Computed values

| compound | symmetry | functional | density [g/cm³] | mean distance to the nearest neighbour [Å] | lattice constant a [Å] | lattice constant b [Å] | lattice constant c [Å] | β of the conventional cell [°] |
|---|---|---|---|---|---|---|---|---|
| Hf2TeSe3 | Cm | r2SCAN+D3(BJ) | 7.436 | 2.699 | 14.44 | 3.806 | 6.588 | 117.1 |